Task: estimate the optB88-vdW//r2SCAN+rVV10 result for the reaction O-[C6H15Si]* + Hf(NMe2)4 → O-Hf(NMe2)3* + [C6H15Si]NMe2 (Hf(NMe2)4 = tetrakis(dimethylamido)hafnium) at a full inhibitor layer of butyl(dimethylamino)dimethylsilane (bound by SiMe2(nBu)(NMe2) + H* → SiC6H15* + C2H7N; 2.1 per nm²) on amorphous SiO₂ film surface with an areal OH density of 4.1/nm² (1.45 nm² periodic slab model) (remark: not checked against measurements; one patch of a glass that a learned potential made; the slab has a lower form).
Answer: reaction energy to the adsorbed products, relative to the separated reactants 0.43 eV